First-principles data

DFT (r2SCAN) run on C3Hf2Nb2 (R-3m), (10-14) face finished: work function = 3.31 eV
DFT (r2SCAN) run on Ni3S3Tl (P63/m), (10-10) face, no spin finished: work function = 4.07 eV
DFT (r2SCAN) run on Ge4La3Rh4 (Immm), (103) face finished: work function = 3.26 eV
DFT (r2SCAN) run on CrB-type AlHf, (010) face finished: work function = 4.67 eV
DFT (r2SCAN) run on Hf4MgN5 (C2/m), (201) face finished: work function = 2.68 eV
DFT-PBEsol run on Sc3Te (Cmcm), (041) face finished: work function = 3.54 eV
DFT (r2SCAN) run on AgCu8 (I4/mmm), (301) face finished: work function = 4.80 eV
DFT-PBEsol run on Hf2IrN2 (I4/mmm), (112) face finished: work function = 3.52 eV